| crystal | case | theory | remark | result |
|---|---|---|---|---|
| a Si dangling bond (backed by three O) near the interface of SiO2 on the polar faces of 4H-SiC | 4.6 Å into the amorphous SiO2 from interface 1, the Si face, (0001), of 4H-SiC against SiO2, total charge 0, reaction: Si• + H2S → Si-SH + H | HISS | one path at one site in one model; an end point may not be fully relaxed; the path dips below its start; not checked against measurements | energy of the reaction-path starting point relative to the neutral dangling bond and H2S at infinite separation 0.25 eV |
| Si dangling bond with mixed back-bonding (two O, one Si) near SiO2-covered Si(110) | 1.4 Å into the amorphous SiO2 from interface 1, total charge 0, reaction: among the atoms of Si• + H2S, a step that breaks S-H and forms Si-H | DFT-HSE06 | one path at one site in one model; the reactants have a lower arrangement; not checked against measurements | energy of the reaction-path starting point relative to the neutral dangling bond and H2S at infinite separation 0.80 eV |
| Ga dangling bond backed by two As atoms and one O atom near the Al2O3 interface with the cation-terminated (001) face of In0.5Ga0.5As | 0.5 Å into the In0.5Ga0.5As from interface 2, the lower cation-terminated (001) face of In0.5Ga0.5As against Al2O3, total charge 0, reaction: Ga• + H2S → Ga-SH + H | LC-ωPBE | one path at one site in one model; the dangling bond's spin starts on another atom; the released atom ends up bonded, not free; not checked against measurements | energy of the reaction-path starting point relative to the neutral dangling bond and H2S at infinite separation -0.15 eV; apparent reaction barrier measured from the isolated neutral dangling bond and gaseous H2S 0.83 eV; energy change from the isolated neutral dangling bond and gaseous H2S to the final state 0.72 eV |